First-principles data

## SnPF [P3m1]
DFT (LDA) results
calculated energy band gap: 0.39 eV

## potassium hexafluoroplatinate(IV) (K2PtF6) [#164]
GW (G₀W₀@PBE) results
calculated energy band gap: 6.54 eV

## Mg3CTe [#221], +2.4% biaxial strain in the (001) plane, other dimensions held
PBEsol+D3(BJ) results
calculated energy band gap: 0.83 eV

## NaAlAsI [#69], +0.5% biaxial strain in the (010) plane
DFT-PBE results
calculated energy band gap: 1.09 eV

## Fe3Co2Ni [#65]
DFT-r2SCAN results
calculated energy band gap: 0.00 eV

## cobalt dioxide (CoO2), 2D form, +3.2% uniaxial strain in its plane, at right angles to a shortest lattice vector, other dimensions held
WC results
calculated energy band gap: 0.00 eV

## spinel tin(IV) nitride [#227]
HSE06@PBE results
calculated energy band gap: 1.21 eV
experimental value: band gap 1.6 eV (γ, spinel, direct, approximate)

## Hg2AsF [R3m], at 10 GPa
HSE06+D3(BJ) results
calculated energy band gap: 0.00 eV